Calculated properties

DD-r²SCAN predicts that a F–vacancy defect pair (F_O–V_O) in monoclinic zirconia (P21/c) (in its lowest form at each charge) (remark: not checked against measurements) has a relaxation volume of the defect with charge 0 of 0.1 Å^3.
r2SCAN meta-GGA predicts that a H interstitial defect in sinoite (disilicon dinitride oxide) (in its lowest form at each charge) (remark: not checked against measurements) has a trace of the relaxation volume tensor for q = -1, EF at the VBM of 6.2 Å^3, a ΔV_rel (q = -1, EF = EC) of -4.5 Å^3, a rate of change of the formation energy with equibiaxial tensile strain in (001), charge -1, Fermi level at the top of the valence band of -116 meV/% and a rate of change of formation energy with axial tensile strain, stress applied along [100] only, charge -1, electron chemical potential at the valence band maximum of -83 meV/%.
DD-r²SCAN gives a C–vacancy defect pair (C_O–V_O) in ferroelectric orthorhombic hafnium oxide (in its lowest form at each charge) (remark: not checked against measurements) a relaxation volume of the defect with charge 0 of 4.7 Å^3, a slope of the defect formation energy versus biaxial strain in the (001) plane (tensile positive) for charge state 0 of 0 meV/% and a ∂E_form/∂ε for [100] uniaxial loading with free lateral relaxation, tensile strain positive, charge 0 of 93 meV/%.
HSE06 hybrid DFT predicts that a Na interstitial defect in hexagonal gallium nitride (in the lowest form on its migration path) (remark: not checked against measurements) has a trace of the relaxation volume tensor for q = +1, EF at the VBM of 10.4 Å^3 and a ΔV_rel (q = +1, EF = EC) of 16.5 Å^3.
r2SCAN meta-GGA predicts that an O–N defect pair (O_N–N_i) in 2H-aluminum nitride (in its lowest form at each charge) (remark: not checked against measurements) has a relaxation volume of the defect with charge 0 of 9.4 Å^3, a slope of the defect formation energy versus biaxial strain in the (001) plane (tensile positive) for charge state 0 of -98 meV/%, a lowest slope of formation energy vs. tensile strain among defect orientations, uniaxial stress along [100], charge 0 of -51 meV/% and a maximum ∂E_form/∂ε over orientations, uniaxial tension along [100] with lateral relaxation, charge state 0 of -3 meV/%.
HSE06 hybrid DFT gives a H interstitial defect in alpha-quartz silica (P3221) (in its lowest form at each charge) (remark: not checked against measurements) a trace of the relaxation volume tensor for q = -1, EF at the VBM of 19.4 Å^3, a ΔV_rel (q = -1, EF = EC) of 2.6 Å^3, a rate of change of the formation energy with equibiaxial tensile strain in (001), charge -1, Fermi level at the top of the valence band of -68 meV/%, a dE_f/dε for uniaxial stress ∥ [100] (ε > 0 in tension, q = -1, EF = E_VBM, min. over orientations) of -70 meV/% and an upper limit over orientations of the formation energy vs. tensile strain slope, uniaxial stress along [100], charge -1, Fermi energy at the valence band edge of -7 meV/%.
r2SCAN meta-GGA predicts that Ge on Al's site in Al3Sc (Pm-3m) has a ΔV_rel, 216-site supercell of -0.7 Å^3, a nearest defect atom–Sc distance of 2.84 Å and a net atomic charge of the Ge defect atom from Bader analysis of -1.45 e.
DFT (PBEsol) gives interstitial Cl in anatase TiO2 (I41/amd) (in the lowest form on its migration path) (remark: a rival form or path lies close; not checked against measurements) a trace of the relaxation volume tensor for q = +1, EF at the VBM of 12.3 Å^3 and a ΔV_rel (q = +1, EF = EC) of 11.1 Å^3.
HSE06 hybrid DFT gives an As substitutional on Sn in cassiterite (tin dioxide) (in its lowest form at each charge) (remark: not checked against measurements) a trace of the relaxation volume tensor for q = +1, EF at the VBM of -10.5 Å^3, a ΔV_rel (q = +1, EF = EC) of -1.7 Å^3, a rate of change of the formation energy with equibiaxial tensile strain in (001), charge +1, Fermi level at the top of the valence band of 133 meV/% and a rate of change of formation energy with axial tensile strain, stress applied along [100] only, charge +1, electron chemical potential at the valence band maximum of 28 meV/%.
HSE06 hybrid DFT gives a Zr interstitial defect in 4H-silicon carbide (in the lowest form on its migration path) (remark: not checked against measurements) a trace of the relaxation volume tensor for q = +4, EF at the VBM of 21.0 Å^3 and a ΔV_rel (q = +4, EF = EC) of 22.5 Å^3.
r2SCAN meta-GGA gives a S interstitial defect in rhodium (Fm-3m) a ΔV_rel, 216-site supercell of 19.6 Å^3, a nearest defect atom–Rh distance of 2.13 Å and a net atomic charge of the S defect atom from Bader analysis of -0.20 e.
r2SCAN meta-GGA gives an Au substitutional in diamond (carbon) (in its lowest form at each charge) a relaxation volume of the defect with charge 0 of 15.8 Å^3, a slope of the defect formation energy versus biaxial strain in the (001) plane (tensile positive) for charge state 0 of -794 meV/% and a ∂E_form/∂ε for [110] uniaxial loading with free lateral relaxation, tensile strain positive, charge 0 of -392 meV/%.
RPBE predicts that an As substitutional on Si in C54-titanium disilicide (remark: not checked against measurements) has a defect relaxation volume of 2.5 Å^3, a biaxial strain coefficient of the formation energy, (001) plane, tensile strain positive of -44 meV/% and a formation energy change per unit tensile strain under [100] uniaxial stress of -20 meV/%.
r2SCAN meta-GGA predicts that B on Si's site in RhSi (Pnma) has a ΔV_rel, 192-site supercell of -6.3 Å^3, a nearest defect atom–Rh distance of 2.30 Å and a net atomic charge of the B defect atom from Bader analysis of -0.03 e.
DD-r²SCAN predicts that a Ge interstitial in alpha-germanium (in its lowest form at each charge) has a trace of the relaxation volume tensor for q = +2, EF at the VBM of 24.9 Å^3, a ΔV_rel (q = +2, EF = EC) of 40.4 Å^3, a rate of change of the formation energy with equibiaxial tensile strain in (001), charge +2, Fermi level at the top of the valence band of -149 meV/% and a rate of change of formation energy with axial tensile strain, stress applied along [110] only, charge +2, electron chemical potential at the valence band maximum of -73 meV/%.
r2SCAN meta-GGA predicts that a P interstitial defect in gold (Fm-3m) has a ΔV_rel, 216-site supercell of 27.0 Å^3, a nearest defect atom–Au distance of 2.37 Å and a net atomic charge of the P defect atom from Bader analysis of 0.27 e.
r2SCAN meta-GGA gives a F–O defect pair (F_i–O_i) in silicon-I (in its lowest form at each charge) a trace of the relaxation volume tensor for q = +1, EF at the VBM of 21.3 Å^3, a ΔV_rel (q = +1, EF = EC) of 18.5 Å^3, a min. slope of formation energy vs. (001) biaxial tensile strain across orientational variants of the defect, q = +1, EF = VBM of -167 meV/%, a maximum dE_f/dε over defect orientations for biaxial tensile strain in the (001) plane, q = +1, EF at the VBM of -155 meV/%, a dE_f/dε for uniaxial stress ∥ [110] (ε > 0 in tension, q = +1, EF = E_VBM, min. over orientations) of -141 meV/% and an upper limit over orientations of the formation energy vs. tensile strain slope, uniaxial stress along [110], charge +1, Fermi energy at the valence band edge of -4 meV/%.
r2SCAN meta-GGA gives a P interstitial defect in AlIr (Pm-3m) (most stable site, P next to 2 Al and 4 Ir) (remark: the real crystal is probably full of vacancies, unlike this ideal one; rough, from a coarse k-mesh) a defect relaxation volume of 25.4 Å^3.
DFT (PBEsol) gives interstitial Cu in HfZrO4 (Pc) (an ordered alloy, in the lowest form on its migration path) (remark: a rival form or path lies close; not checked against measurements) a trace of the relaxation volume tensor for q = +2, EF at the VBM of 9.9 Å^3 and a ΔV_rel (q = +2, EF = EC) of 14.3 Å^3.
r2SCAN meta-GGA gives interstitial Cl in Ni3Si (Pm-3m) (remark: a host atom left its site as it relaxed) a ΔV_rel, 216-site supercell of 24.3 Å^3, a nearest defect atom–Si distance of 2.03 Å and a net atomic charge of the Cl defect atom from Bader analysis of -0.95 e.
RPBE gives a Ta–vacancy defect pair (Ta_Zr–V_Zr) in rock-salt zirconium nitride (in the lowest form on its migration path) (remark: a rival form or path lies close; not checked against measurements) a defect relaxation volume of -6.3 Å^3.
r2SCAN meta-GGA predicts that a W–F defect pair (W_In–F_i) in IGZO (P2/m) (with its cations ordered, in its lowest form at each charge) (remark: not checked against measurements) has a trace of the relaxation volume tensor for q = +2, EF at the VBM of 11.0 Å^3, a ΔV_rel (q = +2, EF = EC) of 17.3 Å^3, a rate of change of the formation energy with equibiaxial tensile strain in (001), charge +2, Fermi level at the top of the valence band of 70 meV/% and a rate of change of formation energy with axial tensile strain, stress applied along [100] only, charge +2, electron chemical potential at the valence band maximum of 54 meV/%.
DFT (PBEsol) predicts that a Sb substitutional on Ti in rock-salt titanium carbide (remark: not checked against measurements) has a defect relaxation volume of 6.0 Å^3, a biaxial strain coefficient of the formation energy, (001) plane, tensile strain positive of -157 meV/% and a formation energy change per unit tensile strain under [100] uniaxial stress of -64 meV/%.
r2SCAN meta-GGA predicts that a B substitutional on Mg in magnesium oxide (Fm-3m) (in its lowest form at each charge) (remark: not checked against measurements) has a trace of the relaxation volume tensor for q = -1, EF at the VBM of 10.5 Å^3, a ΔV_rel (q = -1, EF = EC) of 0.7 Å^3, a min. slope of formation energy vs. (001) biaxial tensile strain across orientational variants of the defect, q = -1, EF = VBM of -252 meV/%, a maximum dE_f/dε over defect orientations for biaxial tensile strain in the (001) plane, q = -1, EF at the VBM of -102 meV/%, a dE_f/dε for uniaxial stress ∥ [110] (ε > 0 in tension, q = -1, EF = E_VBM, min. over orientations) of -120 meV/% and an upper limit over orientations of the formation energy vs. tensile strain slope, uniaxial stress along [110], charge -1, Fermi energy at the valence band edge of -49 meV/%.